Calculated properties

Sr2Pt4Zn5 (space group Fmmm) by r²SCAN → reflectance at 450 nm 51 %, reflectance at 550 nm 56 %, reflectance at 633 nm 60 %, reflectance at 650 nm 61 %
Y6RuAg5 (space group #65) by r²SCAN → reflectance at 450 nm 43 %, reflectance at 550 nm 44 %, reflectance at 633 nm 49 %, reflectance at 650 nm 49 %
Hf2CoAs2 (space group #194) by r²SCAN → reflectance at 450 nm 51 %, reflectance at 550 nm 52 %, reflectance at 633 nm 57 %, reflectance at 650 nm 57 %
Sc2ZrPd3 (space group Cmmm) by r²SCAN → reflectance at 450 nm 23 %, reflectance at 550 nm 45 %, reflectance at 633 nm 62 %, reflectance at 650 nm 63 %
LaMg4Pd2 (space group #65) by r²SCAN → reflectance at 450 nm 52 %, reflectance at 550 nm 69 %, reflectance at 633 nm 74 %, reflectance at 650 nm 75 %
MgCuAl (space group #38) by r²SCAN → reflectance at 450 nm 73 %, reflectance at 550 nm 74 %, reflectance at 633 nm 75 %, reflectance at 650 nm 74 %
La2Pt4AlSn3 (space group #115) by r²SCAN → reflectance at 450 nm 39 %, reflectance at 550 nm 47 %, reflectance at 633 nm 45 %, reflectance at 650 nm 47 %
SrZn2Sn2 (space group #139) by r²SCAN → reflectance at 450 nm 56 %, reflectance at 550 nm 53 %, reflectance at 633 nm 60 %, reflectance at 650 nm 62 %
Ba2SrIn2 (space group #164) by r²SCAN → reflectance at 450 nm 49 %, reflectance at 550 nm 57 %, reflectance at 633 nm 56 %, reflectance at 650 nm 58 %
Y3Si2 (space group #127) by r²SCAN → reflectance at 450 nm 49 %, reflectance at 550 nm 45 %, reflectance at 633 nm 45 %, reflectance at 650 nm 44 %
Sr2MgPd3Al4 (space group #115) by r²SCAN → reflectance at 450 nm 57 %, reflectance at 550 nm 73 %, reflectance at 633 nm 77 %, reflectance at 650 nm 78 %
Sr3In4Sn4 (space group #71) by r²SCAN → reflectance at 450 nm 60 %, reflectance at 550 nm 58 %, reflectance at 633 nm 60 %, reflectance at 650 nm 61 %
Nb2Au (space group #69) by r²SCAN → reflectance at 450 nm 58 %, reflectance at 550 nm 59 %, reflectance at 633 nm 64 %, reflectance at 650 nm 64 %
Mg3PdSn (space group Pmma) by r²SCAN → reflectance at 450 nm 71 %, reflectance at 550 nm 69 %, reflectance at 633 nm 69 %, reflectance at 650 nm 69 %
Mg5NiAg4 (space group P4/mmm) by r²SCAN → reflectance at 450 nm 77 %, reflectance at 550 nm 68 %, reflectance at 633 nm 67 %, reflectance at 650 nm 67 %
Pd3Ag4Bi (space group I4/mmm) by r²SCAN → reflectance at 450 nm 57 %, reflectance at 550 nm 61 %, reflectance at 633 nm 65 %, reflectance at 650 nm 66 %